First-principles data

Task: estimate the HSE06 hybrid DFT result for CdVO₃Cl (C2/m, No. 12).
Answer: calculated minimum direct band gap 3.75 eV